crystal & case & method & remark & quadrupole coupling constant C_Q of ¹¹⁵In [MHz] \\
\hline
amorphous InGaZnO4 (cooled at 270 K/ps) & In atom (bonded to 5 O; 3.98 Å from the defect) at interstitial H (charge -1; as a hydroxyl; nearest metals Zn at 2.5 Å, In at 2.5 Å, In at 2.7 Å, Zn at 2.7 Å and Zn at 2.8 Å) & LAK on r²SCAN geometries & such values missed their lab check, which had only other elements; a learned potential made the glass; the structure isn't a minimum in HSE06; it may ionize in a larger cell; metals trap two of the electrons, and in HSE06 such forms are almost never as stable as charge +1; includes a lasting rearrangement of the glass & -119 \\